DFT results

RPBE ΔSCF on r2SCAN+rVV10 geometries predicts that a C atom (in C4H10O3P; bonded to 3 H and C) of reacted BuPO3H2 (split into C4H10O3P (on Ti) and H (on Ti)) on clean (100) surface of TiN (adsorbed at a surface density of 0.56 × 10¹⁴ per cm²) (remark: not checked against measurements; other products may be lower; the hole is probably overscreened in this small cell; a charge-transfer final state, so the main line may lie higher) has a core-level C 1s binding-energy shift (relative to C bonded to 3 H and C in gaseous BuPO3H2, after adding the adsorbate-free surface's work function) of -1.81 eV. PBEsol ΔSCF on r2SCAN+rVV10 geometries gives a C atom (in a molecule with no bond to the surface; bonded to 2 H, N and C; one of 8 alike) of intact adsorbed Hf(NEt2)4 on α-cristobalite SiO₂ (101) with silanol number αOH = 4.9 nm⁻² (single silanols) (adsorbed at a surface density of 0.61 × 10¹⁴ per cm²) (remark: not checked against measurements; at best metastable, as a reacted form is lower) a core-level C 1s binding-energy shift (relative to C bonded to 2 H, N and C in gaseous Hf(NEt2)4, a mean over 8 such atoms) of 0.31 eV. r2SCAN ΔSCF on r2SCAN+rVV10 geometries predicts that a C atom (bonded to 2 H, C and S) of intact adsorbed BuSH on fluorinated m-HfO₂(1̄11) at a coverage of 18.3 F atoms nm⁻² (adsorbed at a surface density of 0.76 × 10¹⁴ per cm²) (remark: not checked against measurements; the surface is metastable, as it has a lower form; a bond of the surface opens) has a core-level C 1s binding-energy shift (relative to C bonded to 2 H, C and S in gaseous BuSH) of -0.02 eV, an initial-state part of the C 1s shift (relative to C bonded to 2 H, C and S in gaseous BuSH) of 1.14 eV and a final-state (screening) part of the C 1s shift (relative to C bonded to 2 H, C and S in gaseous BuSH) of -1.16 eV. RPBE ΔSCF on r2SCAN+rVV10 geometries predicts that a C atom (bonded to O and Cr; one of 3 alike) of intact adsorbed Cr(CO)6 on clean Ru(0001) surface (adsorbed at a surface density of 0.99 × 10¹⁴ per cm²) (remark: not checked against measurements; at best metastable, as a reacted form is lower) has a C 1s CLS with the bare substrate's work function added, vs. gaseous Cr(CO)₆ (C site bonded to O and Cr) of -2.44 eV. PBEsol ΔSCF on r2SCAN+rVV10 geometries predicts that a C atom (bonded to H and 2 C, and to Ir of the surface; one of 2 alike) of intact adsorbed Pt(MeCp)Me3 on clean Ir(111) surface (adsorbed at a surface density of 0.98 × 10¹⁴ per cm²) (remark: not checked against measurements) has a core-level C 1s binding-energy shift (relative to C bonded to H, 2 C and Pt in gaseous Pt(MeCp)Me3, a mean over 2 such atoms, after adding the adsorbate-free surface's work function) of -0.58 eV. HSE06 ΔSCF on r2SCAN+rVV10 geometries predicts that a C atom (in C11H25HfN3; bonded to 3 H and N; C-N 1.47 Å) of reacted HfCp(NMe2)3 (turned into C11H25HfN3 (with H2 from the slab, on O)) on hydroxylated β-Ga₂O₃(010) surface with 5.8 terminal and 5.8 bridging OH groups per nm² (adsorbed at a surface density of 0.73 × 10¹⁴ per cm²) (remark: not checked against measurements; other products may be lower) has a binding-energy shift of the C 1s photoelectron line from that of C with 3 H and one N as bonded neighbours in the gaseous HfCp(NMe2)3 precursor of 1.01 eV. r2SCAN ΔSCF gives As on Si's site next to F on C's site in 4H-SiC (P63mc) (4H polytype, charge +2, on the C site with 4 Si at 1.89 Å and the Si site with 4 C at 1.89 to 1.90 Å, atom: C with 3 Si at 1.88 to 1.89 Å and 1 As at 1.98 Å, 2.0 Å from the defect) (remark: such values missed their lab check) a ΔEB(C 1s) relative to the same site in the perfect lattice of 1.00 eV, a C 1s core-level binding energy shift relative to the average over C sites in the perfect crystal of 0.98 eV, an initial-state C 1s binding-energy shift with respect to the corresponding site in the pristine crystal of 1.22 eV and a core-hole screening component of the carbon 1s XPS chemical shift vs. the same crystallographic site in the defect-free crystal of -0.22 eV. HSE06 ΔSCF on r2SCAN+rVV10 geometries predicts that a C atom (in C6H15O3Si; bonded to 3 H and C; one of 3 alike) of reacted Si(OEt)4 (split into C6H15FO3Si (with F from the slab, with no bond to the surface) and C2H5O (on Si)) on F-terminated Si(100)-(2×1) (one F per dimer atom) (adsorbed at a surface density of 0.85 × 10¹⁴ per cm²) (remark: not checked against measurements; other products may be lower) has a ΔBE(C 1s) relative to the C bonded to 3 H and C in gaseous tetraethyl orthosilicate of -0.17 eV. r2SCAN ΔSCF on r2SCAN+rVV10 geometries predicts that a C atom (in C7H11HfN; bonded to 3 H and N; one of 2 alike) of the adsorbed product of the step O-H* + O-Hf(C5H5)(NMe2)2* → (O)2Hf(C5H5)(NMe2)* + HNMe2 (earlier: HfCp(NMe2)3 binds at O-H and loses NMe2 as HNMe2) on hydroxylated monoclinic ZrO₂ (001) facet with 7.5 μ-OH groups per nm² (adsorbed at a surface density of 0.93 × 10¹⁴ per cm²) (remark: not checked against measurements; the product may have lower forms) has a binding-energy shift of the C 1s photoelectron line from that of C with 3 H and one N as bonded neighbours in the gaseous HfCp(NMe2)3 precursor of -0.44 eV, a C 1s core-level shift in the initial-state approximation, referenced to C bonded to 3 H and N in gaseous tris(dimethylamido)cyclopentadienylhafnium of 0.59 eV and a C 1s binding energy shift due to final-state effects (reference: C attached to 3 H and one N in an isolated CpHf(NMe2)3 molecule) of -1.03 eV. HSE06 ΔSCF on r2SCAN+rVV10 geometries predicts that a C atom (bonded to 2 H, N and C; one of 4 alike) of intact adsorbed SiH2(NEt2)2 on clean (100) surface of MgO (adsorbed at a surface density of 0.57 × 10¹⁴ per cm²) (remark: not checked against measurements) has a C 1s XPS binding-energy shift from gaseous BDEAS C bonded to 2 H, N and C of -1.25 eV. r2SCAN ΔSCF on r2SCAN+rVV10 geometries gives a C atom (bonded to 3 C and Ru, and to W of the surface) of intact adsorbed (2,4-dimethylpentadienyl)(ethylcyclopentadienyl)ruthenium on bare W(110) (coverage 0.88 per nm²) (remark: not checked against measurements; partly dissociated, with a bond stretched by over 18%) a core-level C 1s binding-energy shift (relative to C bonded to 3 C and Ru in gaseous Ru(EtCp)(dmpd), 1.43, 1.43, 1.50 and 2.15 Å from its heavy neighbours, after adding the adsorbate-free surface's work function) of -0.39 eV, an initial-state part of the C 1s shift (relative to C bonded to 3 C and Ru in gaseous Ru(EtCp)(dmpd), 1.43, 1.43, 1.50 and 2.15 Å from its heavy neighbours, after adding the adsorbate-free surface's work function) of 2.01 eV and a final-state (screening) part of the C 1s shift (relative to C bonded to 3 C and Ru in gaseous Ru(EtCp)(dmpd), 1.43, 1.43, 1.50 and 2.15 Å from its heavy neighbours, after adding the adsorbate-free surface's work function) of -2.40 eV. r2SCAN ΔSCF on r2SCAN+rVV10 geometries gives a C atom (bonded to 2 O, and to N of the surface) of intact adsorbed CO2 on bare GaN(10-10) (coverage 1.01 per nm²) (remark: not checked against measurements; less sure, as electrons probably drifted into a level that the hole pulls down) a C 1s chemical shift referenced to the carbon atom bonded to 2 O in the free CO₂ molecule of -3.91 eV and a final-state contribution to the C 1s core-level shift relative to C bonded to 2 O in gas-phase CO₂ of -3.52 eV. PBEsol ΔSCF on r2SCAN+rVV10 geometries gives a C atom (bonded to 2 C and Co) of intact adsorbed dicobalt hexacarbonyl tert-butylacetylene on bare β-Si3N4(0001) (coverage 0.67 per nm²) (remark: not checked against measurements; the surface is metastable, as it has a lower form; partly dissociated, with a bond stretched by over 18%; at best metastable, as a reacted form is lower; a bond of the surface opens) a core-level C 1s binding-energy shift (relative to C bonded to 2 C and 2 Co in gaseous CCTBA) of -1.92 eV. RPBE ΔSCF on r2SCAN+rVV10 geometries gives a C atom (in CH3; bonded to 3 H, and to Pt of the surface; one of 2 alike) of reacted GaMe3 (split into CH3Ga (on Pt) and 2 × CH3 (on Pt)) on bare Pt(111) (coverage 0.94 per nm²) (remark: not checked against measurements; other products may be lower) a ΔBE(C 1s) vs. C bonded to 3 H and Ga in GaMe3(g) (adsorbate-free surface work function added) of -0.97 eV. HSE06 ΔSCF on r2SCAN+rVV10 geometries predicts that a C atom (in C4F3; bonded to 2 C, and to La of the surface) of reacted hexafluorobutadiene (split into 3 × F (on La) and C4F3 (on La and O)) on bare hexagonal La2O3(0001) (coverage 0.83 per nm²) (remark: not checked against measurements; other products may be lower; a little less sure, as it converged slowly) has a core-level C 1s binding-energy shift relative to C bonded to 2 C and F in gaseous C₄F₆ of -5.02 eV. HSE06 ΔSCF on r2SCAN+rVV10 geometries predicts that a C atom (bonded to 2 H, O and C) of intact adsorbed EtOH on bare (101) surface of anatase TiO₂ (adsorbed at a surface density of 0.86 × 10¹⁴ per cm²) (remark: not checked against measurements) has a C 1s core-electron binding-energy shift referenced to the C with 2 H, O and C neighbours in gas-phase EtOH of -0.12 eV.